bcc Ta, -0.5% biaxial strain in the (111) plane
functional: DFT (r2SCAN)
N(E) within ~0.2 eV of EF: 1.273 states/eV per atom
mean Fermi speed: 6.163 10⁵ m/s
E_strained − E_unstrained: 0.755 meV atom⁻¹
average in-plane stress (tensile positive): -1.463 GPa

CrAs2 (Pnnm)
functional: PET-OMat-S (machine-learned potential)
remark: not the ground state
volume: 17.5 A^3/atom

Ir1 Rh1 Si2 (P21/m, no. 11), +0.5% biaxial strain in the (010) plane
functional: DFT (r2SCAN)
E_strained − E_unstrained: 0.712 meV atom⁻¹
average in-plane stress (tensile positive): 1.626 GPa

S2 Sn1 Sr1 (Amm2, no. 38)
functional: hybrid DFT (HSE06)
calculated bandgap energy: 0.68 eV

Sn2ZnBi2 (I4/mmm)
functional: hybrid DFT (HSE06)
N(E) within ~0.2 eV of EF: 0.508 states/eV per atom

Sc2Si4O11 (P-1)
functional: rev-vdW-DF2
remark: doubtful
mh* (harmonic average over directions): 5.932 m_0

Na2SnSeTe (P21/m)
functional: DFT (r2SCAN)
median of the optical transition energies: 3.488 eV

ordered Ga0.5Al0.5As (C2/m, no. 12)
functional: SG4
ΘD (elastic): 335.1 K